First-principles data

With PBEsol, we obtain for silicon on the phosphorus site (Si_P) in Li₂BaMgP₂O₈ (space group P3̄, #147) (1 out of 6) a unit-cell parameter a of 5.058 angstrom, a lattice parameter c of 7.073 angstrom, a mean dopant–neighbour distance over the 4 closest atoms of 1.639 angstrom and a ΔV/V (per-atom volumes) of 0.827 %.

Experimentally, Ga0.5In0.5As (alloy, F-43m) has a band gap of 0.72 eV (polycrystal, 300 K, direct, n = 5e16 to 2.5e18 cm-3, photoconductivity). Calculations on the (11-20) surface of InGaAs2 (space group P3m1) (8.4 Å film) with HSE06 yield a computed VBM–CBM gap of 1.75 eV.

Calculations on a neutral tin-on-tellurium antisite defect (Sn_Te) in SnTe₂ (space group I4₁/amd, #141) (supercell size: 24 atoms, chemical potential limit: Te-rich) with PBEsol yield a ΔE_f of 0.04 eV.

With PBEsol, we obtain for In₂GaNAs₂(100) (space group Imm2, #44) (film thickness 3.8 Å) a surface energy of 0.39 J/m^2.

With HSE06+D3(BJ), we obtain for rocksalt SrTe(110) (film thickness 4.7 Å) an ionization potential of 5.11 eV.

Experimentally, GaP (F-43m) has a formation enthalpy of -101 kJ/mol. With WC, we obtain for zinc-blende GaP (space group F-43m) an E_form of -0.39 eV atom⁻¹.

With r²SCAN+SOC, we obtain for bismuth on the hafnium site (Bi_Hf) (next to 3 C and 3 N) in Hf₂ZrCN₂ (space group P3m1, #156) (1 out of 8) an electronic density of states near the Fermi level (within about 0.4 eV) of 0.248 states/eV per atom.

With PET-OMAD-S+D3(BJ) (machine-learned potential), we obtain for Mo₅Se₇Te₃ (space group Cm, #8) a G_H of 39.55 GPa, a modulus of elasticity (Hill average) of 99.78 GPa and a Poisson's ratio (Voigt–Reuss–Hill average) of 0.262.

With PET-MAD-S 1.6 (machine-learned potential), we obtain for In2Al2Se3S3 (space group C2) a bulk elastic modulus of 80 GPa.

Calculations on Al₃InS₆ (space group R3, #146) with PBEsol yield an average electronic part of the relative permittivity of 7.890, a directionally averaged long-wavelength refractive index of 2.809 and a birefringence n_∥ − n_⊥ relative to the optic axis of 0.016.

With PBE, we obtain for WAu₃ (space group Fm3̄m, #225) a volume of 17.3 Å³/atom.

Calculations on Si₃C(110) (space group Imm2, #44) (film thickness 6.5 Å) with PBEsol yield an E_vac − E_F of 4.65 eV.

With HSE06@PBE, we obtain for a nanosheet of Zr₂SeS₃ an electron affinity χ of 4.90 eV.

Calculations on InAlPAs(112̄0) (space group R3m, #160) (film thickness 16.3 Å) with HSE06@PBE yield an ionization potential of 5.35 eV.

With PBEsol, we obtain for the (10-10) surface of InAlO3 (space group P63/mmc) (11.3 Å film) an ionization potential of 5.63 eV.

Calculations on AgAl₆ (space group C2/m, #12) with LDA (VWN) yield an electronic density of states near the Fermi level (within about 0.4 eV) of 0.381 states/eV per atom.

Calculations on the (010) surface of HfZrO4 (space group Pmmn) (7.2 Å film) with PBE yield an electron affinity χ of 2.37 eV.

With r2SCAN, we obtain for WHfO₄ (space group Pmn2₁, #31) (remark: doubtful: it includes the strain energy of another functional's geometry) an E_form of -2.73 eV atom⁻¹.

With LDA, we obtain for a nanosheet of rhombohedral Bi₂Se₃ (layer number N = 1) an electron affinity χ of 5.38 eV.

With r²SCAN+D3(BJ), we obtain for a nanosheet of Sn₂Pt₂S₇Se (space group Cm, #8) (layer number N = 1) (remark: doubtful) an ionization potential of 6.61 eV.

With r2SCAN, we obtain for cadmium on the gold site (Cd_Au) in Au₂Bi (space group Fd3̄m, #227) (dopant: Cd, 25%) (remark: doubtful) a unit-cell parameter a of 8.121 angstrom, a mean dopant–neighbour distance over the 6 closest atoms of 2.897 angstrom and a ΔV/V (per-atom volumes) of 3.391 %.

With SevenNet-l3i5 (machine-learned potential), we obtain for a neutral Sn vacancy in rutile SnO2 (space group P42/mnm) (24-atom cell, Sn-rich) a ΔE_f of 11.76 eV.

With PBEsol, we obtain for a neutral missing magnesium atom (v_Mg) in Mg₂InGa₃O₈ (space group R3̄m, #166) (simulation box of 28 atoms) a total spin moment per cell of 2 Bohr magnetons and a highest spin magnetic moment among all atomic sites of 0.389 Bohr magnetons.

With HSE06, we obtain for MnSbSe₂I (space group C2/m, #12) a total magnetic moment per atom of 1.00 μB/atom.